SiO2 (P6222), -1.6% uniaxial strain along [0001]; r2SCAN; ⟨ε_⊥⟩ 0.665 %